Computed values

At the DFT-PBE level, In4Al4As3PSb4 in R3m shows an enthalpy of mixing ΔH_mix from the R3m end members InAlAsSb and InAlPSb of 1.158 meV per atom.